[MACE-MPA-0 (machine-learned potential)] NiAs-type nickel bismuthide: volume = 19.9 Å³ per atom
[GGA-PBE] ordered Al0.5Ga0.5N (space group No. 164), m/n superlattice, m = 2, n = 2: mean electron mass = 0.25 electron masses